Crystal & Space group & Case & Method & Density of states N(E) averaged over approximately E$_F$ ± 0.2 eV [states/eV per atom] \\
\hline
Ag3 Mg1 & #139 & (100) slab, film thickness 4.1 Å & r2SCAN meta-GGA & 0.364 \\